Formula	Symmetry	Case	Functional	Remark	Result
Si5C	P2/m, monoclinic	ε_biax = -1.5% in the (001) plane	PET-OMAD-S (machine-learned potential)	-	atomic volume 15.9 Å3/atom
intermetallic Mg6Ni2Ag	P-3m1, trigonal	-	MACE-MPA-0 (machine-learned potential)	without LO-TO splitting	highest Γ-point phonon frequency 296 cm-1
Ag2CdSiSe3Te	Cm, monoclinic	at a pressure of 1 GPa	r2SCAN-L	-	computed Eg^dir 0.651 eV
B4NP2As	P3m1, trigonal	at a pressure of 5 GPa	GFN1-xTB (tight binding)	-	atomic volume 10.6 Å3/atom
intermetallic PuGa3	Pm-3m, cubic	-	TM	-	atomic volume 18.2 Å3/atom
intermetallic Fe4CoAl5	P4/mmm, tetragonal	-	GGA-PBEsol	-	atomic volume 11.5 Å3/atom
VBSe	R-3m, rhombohedral	at the lattice parameters of NbBSe	rVV10	-	DOS near EF (about ±0.2 eV) 0.365 states/eV per atom
Sc3IrGaAl2SnGe	Ima2, orthorhombic	-	GGA-PBEsol	-	formation energy from the elements -0.81 eV atom⁻¹